{"formula": "P substituted at the W position in non-crystalline W2C", "case": "averaged over the different sites", "xc": "RPBE on r2SCAN geometries", "remark": "not checked against measurements; a learned potential made the glass; only 2 sites gave a value; sites were chosen for an easy hop of the host's atom", "binding energy to a neighbouring W vacancy (positive if they attract) [eV]": -0.66}
{"formula": "V on W's site in amorphous W36Si14N50", "case": "mean over sites", "xc": "PBEsol on r2SCAN geometries", "remark": "not checked against measurements; a learned potential made the glass; some hops differ from the host atom's; sites were chosen for an easy hop of the host's atom", "binding energy to a neighbouring W vacancy (positive if they attract) [eV]": -0.14}
{"formula": "Nb substituted at the W position in non-crystalline Ni55W45", "case": "averaged over the different sites", "xc": "PBEsol on r2SCAN geometries", "remark": "not checked against measurements; a learned potential made the glass; only 1 site gave a value; sites were chosen for an easy hop of the host's atom", "binding energy to a neighbouring W vacancy (positive if they attract) [eV]": 0.08, "barrier to hop into a neighbouring W vacancy [eV]": 0.64}
{"formula": "Ag substituted at the W position in non-crystalline W2N", "case": "averaged over the different sites", "xc": "r2SCAN", "remark": "not checked against measurements; a learned potential made the glass; only 2 sites gave a value; sites were chosen for an easy hop of the host's atom", "binding energy to a neighbouring W vacancy (positive if they attract) [eV]": 0.26}
{"formula": "Hf on W's site in amorphous Ni55W45", "case": "mean over sites", "xc": "PBEsol on r2SCAN geometries", "remark": "not checked against measurements; a learned potential made the glass; only 1 site gave a value; sites were chosen for an easy hop of the host's atom", "binding energy to a neighbouring W vacancy (positive if they attract) [eV]": 0.33, "barrier to hop into a neighbouring W vacancy [eV]": 0.37}